Calculated properties

crystal & symmetry & functional & result \\
\hline
C$_{8}$H$_{10}$N$_{2}$OS & P$\bar{1}$ & r²SCAN+rVV10 & hole mass (along c) 2.3 m_e; hole mass (normal to the bc plane) 4.1 m_e; hole mass (normal to the ac plane) 42 m_e \\
Ba$_{2}$NpO$_{5}$Rb & Immm & r2SCAN & hole mass (along b) 15 m_e \\
lithium molybdate(IV) & C2/m & r²SCAN+U & hole mass (along a) 2.0 m_e; hole mass (along b) 8.8 m_e; hole mass (normal to the ab plane) 44 m_e \\
Ba6Y2Ga4O15 & P2/c & r2SCAN & hole mass (at 11° from the normal to the bc plane) 9.6 m_e; hole mass (at 11° from c) 14 m_e; hole mass (along b) 20 m_e \\
BaN$_{2}$O$_{2}$Si$_{2}$ & Cmc2$_{1}$ & r2SCAN & hole mass (along a) 2.6 m_e; hole mass (along b) 2.7 m_e; hole mass (along c) 3.2 m_e \\
Ce2N2Se & P63/mmc & r2SCAN & hole mass (in the ab plane) 0.95 m_e; hole mass (along c) 22 m_e \\
IrICl$_{2}$ & P$\bar{1}$, No. 2 & r²SCAN+rVV10 & hole mass (at 14° from a) 0.94 m_e; hole mass (at 7° from the normal to the ac plane) 2.1 m_e; hole mass (at 13° from [10−1]) 7.4 m_e \\
Br$_{2}$CoFK & P2$_{1}$/m & r²SCAN+U+rVV10 & hole mass (along b) 3.7 m_e; hole mass (at 15° from the normal to the ab plane) 20 m_e \\